- Hf2Zr2Al3 in P6/mmm: HSE06 lowest ω<sub>opt</sub>(Γ) (< 0 if imaginary) 113.0 1/cm
- Au1 Ta4 in #69, -3% biaxial strain in the (010) plane: PET-OMAD-S (machine-learned potential) lowest ω<sub>opt</sub>(Γ) (< 0 if imaginary) 22.50 1/cm